{"formula": "tetragonal Ba₂ZrO₂Se₂", "sg": "I4/mmm, tetragonal", "xc": "GGA-PBEsol", "remark": "doubtful: two programs disagree under PBEsol", "softest optical mode frequency at q = 0 (negative if unstable) [cm⁻¹]": -77.38}
{"formula": "cubic Y₃GaO", "sg": "Pm3̄m, cubic", "xc": "r²SCAN", "softest optical mode frequency at q = 0 (negative if unstable) [cm⁻¹]": 100.1}